Simulation summary

## monoclinic Sr2MnTeO6 (space group P21/c)
HSE06 results
calculated bandgap: 2.40 eV

## spinel CdAl2O4
r2SCAN0 results
total (electronic + ionic) dielectric constant: 8.7

## monoclinic LaZnGe2 (space group P21/m)
r2SCAN results
volume: 21.6 A^3/atom

## orthorhombic Y3CoO6 (space group Cmc21)
HSE06, on the structure from r2SCAN, of the electrons alone, at long wavelengths results
double refraction: 0.116
optical index n: 2.021

## rhombohedral CsBaBr3(01-12) slab (space group R3c)
r2SCAN+rVV10 results
surface energy γ: 0.23 J/m²

## triclinic CdIn3AsSe4 (space group P1), temperature: 300
Boltzmann equation in PET-MAD, on a structure that the potential relaxed and DFT didn't results
κC/(κP + κC) at room temperature (phonon BTE, ML potential): 1.45 %
τ_4ph⁻¹/τ_tot⁻¹ for heat-carrying phonons at room temperature (machine-learned potential, Boltzmann equation): 10.3 %
κ-weighted median phonon MFP (MLIP, BTE, 300 K): 95.7 nm
κph(300 K) along a from Boltzmann transport with a machine-learned force field: 3.44 W/(m K)
κL along b at room temperature (BTE, MLIP): 3.93 W/(m K)
phonon thermal conductivity along the c axis at room temperature from the BTE with an ML potential: 4.32 W/(m K)

## monoclinic Sc2SnTe4 (space group C2/m)
Boltzmann equation in r2SCAN results
coherence fraction κC/(κP + κC) at room temperature from r2SCAN BTE calculations: 11.39 %
κL,max/κL,min at room temperature (r2SCAN, BTE): 1.65
lattice thermal conductivity along the least conductive direction at room temperature (BTE, r2SCAN): 0.85 W/(m K)
r2SCAN BTE mode-averaged phonon linewidth normalized by frequency at room temperature: 3.68 %
isotropic average of the lattice thermal conductivity tensor at room temperature (Boltzmann transport, r2SCAN meta-GGA): 1.10 W/(m K)
average lattice thermal conductivity at room temperature for a grain size of 50 nm (r2SCAN): 0.8 W/(m K)

## tetragonal Pb4ZrTi3O12 (space group I4mm)
r2SCAN results
largest principal value of the r2SCAN BTE lattice thermal conductivity tensor at room temperature: 2.37 W/(m K)

## trigonal Y2HfN3 (space group P-3m1)
r2SCAN results
mass per unit volume: 8.21 g/cm³
E_hull (compound itself excluded from the hull): 9 meV/atom
atomization energy per atom: 6.80 eV per atom
density of states at the Fermi energy: 0.18 per eV per atom

## cubic Sr3Ta4O12 (space group Im-3)
r2SCAN results
mean free path above which phonons carry half of the heat at room temperature (Boltzmann transport, r²SCAN): 6.0 nm
4-phonon to total scattering rate ratio for heat-carrying modes (phonon BTE, r2SCAN, 300 K): 11.6 %

## triclinic Pd13Ge2(131) slab (space group P-1)
r2SCAN+rVV10 results
surface energy γ: 1.82 J/m²

## ZrTiTe4 (space group P2/m)
r2SCAN results
phonon contribution to the resistivity at room temperature along the best-conducting axis: 106.73 micro-ohm cm

## orthorhombic Sc2Si (space group Pnma)
optB86b-vdW results
mass per unit volume: 3.40 g/cm³
E_hull (compound itself excluded from the hull): 54 meV/atom
density of states at the Fermi energy: 0.56 per eV per atom

## tetragonal Ce5Sb4As (space group I4/mmm)
r2SCAN+rVV10 results
volume: 32.5 A^3/atom

## orthorhombic LaRhSe3 (space group Pnma)
strained cells' levels (r2SCAN, without spin-orbit coupling) results
deformation potential constant E1 for electrons: 1.0 eV

## HfAu2 (space group I4/mmm), (110) surface
r2SCAN results
surface energy γ: 1.20 J/m²

## monoclinic LaYO2(O2) (space group P21/m), (100) face
r2SCAN results
IP: 5.59 eV

## monoclinic Sn2TeS (space group P21/m)
HSE06 with spin-orbit coupling results
calculated bandgap: 0.76 eV

## LiNbO3-type ZnSnO3 (space group R3c)
r2SCAN with independent particles and HSE06's gap, at 589 nm results
birefringence Δn at 589 nm for a photon energy below the direct gap: 0.034
refractive index at 589 nm (for photon energies below the direct gap): 2.02

## Mg2CdO3 (space group P-3m1)
r2SCAN results
a-axis lattice thermal conductivity at room temperature (r2SCAN, phonon BTE): 11.66 W/(m K)
κph(300 K) parallel to b from the Peierls–Boltzmann equation at the r²SCAN level: 11.66 W/(m K)
κph ∥ c (300 K, BTE, r2SCAN): 7.99 W/(m K)
mean free path above which phonons carry half of the heat at room temperature (Boltzmann transport, r²SCAN): 14.9 nm
κL (avg., isotopically pure, 300 K, r2SCAN-BTE): 10.79 W/(m K)
4-phonon to total scattering rate ratio for heat-carrying modes (phonon BTE, r2SCAN, 300 K): 7.1 %

## orthorhombic BaY2CoO5 (space group Pnma)
r2SCAN+U results
E_f: -3.15 eV per atom

## orthorhombic Ti5As3 (space group Pnma)
r2SCAN results
E_f: -0.98 eV per atom

## chalcopyrite CuAlS2 (space group I-42d), temperature: 600, carriers: electrons, doping: 19
r2SCAN results
AMSET n-type PF_best/PF_worst at 600 K and the optimal doping for the best axis: 1.2
zT_max (n-type, 600 K, assumed κ_lat): 0.67
deformation potential constant E1 for electrons: 2.4 eV
electronic dielectric constant supplied to AMSET: 6.0

## hexagonal Ca2RhAl3(11-20) slab (space group P63/mmc)
r2SCAN results
surface energy γ: 1.11 J/m²